Simulation summary

r2SCAN meta-GGA predicts that Fe2P-type Mn2P has a G-modulus of 87 GPa and a modulus of elasticity of 207 GPa. r2SCAN meta-GGA predicts that B5C2 (Cc, No. 9) has a G-modulus of 243 GPa and a modulus of elasticity of 554 GPa.